1. the reaction Mo(N(CH3)2)4(NH2)* → Mo(N(CH3)2)3(NH2)* + N(CH3)2* on Mo/N-terminated β-Mo2N(001): rev-vdW-DF2 length of the breaking Mo-N bond in the transition state 3.46 angstrom, imaginary frequency of the transition state (magnitude, rigid slab) 97 cm^-1, Bader charge on the adsorbate in the transition state (net) -1.11 e, ZPE correction to the forward barrier -0.01 eV
2. reaction Mo(CH3NCH2)(N(CH3)2)* → Mo(N(CH3)2)* + CH3NCH2* on Mo(321): rev-vdW-DF2 length of the breaking Mo-N bond in the transition state 2.82 angstrom, imaginary frequency of the transition state (magnitude, rigid slab) 194 cm^-1, Bader charge on the adsorbate in the transition state (net) -1.05 e, ZPE correction to the forward barrier -0.06 eV
3. reaction Mo((CH3)3CN)2(N(CH3)2)* → Mo((CH3)3CN)2* + N(CH3)2* on Si-terminated hexagonal MoSi2(10-11): rev-vdW-DF2 length of the breaking Mo-N bond in the transition state 3.11 angstrom, imaginary frequency of the transition state (magnitude, rigid slab) 34 cm^-1, Bader charge on the adsorbate in the transition state (net) -1.02 e, ZPE correction to the forward barrier -0.04 eV